First-principles data

Within transition-state theory on optB88-vdW//r2SCAN+rVV10 (no better than guessing on published processes), the initial uptake of HfI4 after the inhibitor acetylacetone (enol) (100 Pa; a full layer wherever it stays) on clean W(110) vs. amorphous SiO2 with 4.1 OH/nm² (at 10 Pa precursor) (remark: r2SCAN+rVV10 missed its lab check on sticking probabilities; first steps on ideal surfaces, not a film's selectivity; one patch of a glass that a learned potential made; the limits are for a further step that takes 1 s or no time; the reference surface relaxed to a lower form; the slab has a lower form; this approach missed its lab check on selectivity) is found to have a lower limit of log10 of the uptake rate on W(110) over that on SiO2 (250 °C) of -16.2, a lower limit of log10 of the uptake rate on W(110) over that on SiO2 (350 °C) of -16.4, a upper limit of log10 of the uptake rate on W(110) over that on SiO2 (250 °C) of -15.2 and a upper limit of log10 of the uptake rate on W(110) over that on SiO2 (350 °C) of -13.6.